DFT results

r2SCAN+U+rVV10 run on O3-lithium chromium oxide finished: bulk elastic modulus = 142 GPa [measured: bulk modulus 161 GPa]
r2SCAN+U run on CoAlO3 in C2/m finished: bulk elastic modulus = 206 GPa
r²SCAN run on BCN in R-3m finished: bulk elastic modulus = 128 GPa
r²SCAN run on Ti2MnCo in Fm-3m finished: bulk elastic modulus = 186 GPa
r²SCAN run on Mn4OsPd3 in I4mm finished: bulk elastic modulus = 147 GPa
r²SCAN run on L12 Ni3Pd in Pm-3m finished: bulk elastic modulus = 206 GPa
r²SCAN run on Fe11Co5 in Pm-3m finished: bulk elastic modulus = 200 GPa
r²SCAN run on B17C5 in P1 finished: bulk elastic modulus = 253 GPa
r²SCAN run on Th3Ga2S2 in R-3m finished: bulk elastic modulus = 110 GPa
GGA-PBEsol run on YTiGe in Pnma finished: bulk elastic modulus = 96 GPa
r²SCAN run on KSrAs in P4/nmm finished: bulk elastic modulus = 19 GPa
r2SCAN+rVV10 run on Si2O3NH in P21 finished: bulk elastic modulus = 28 GPa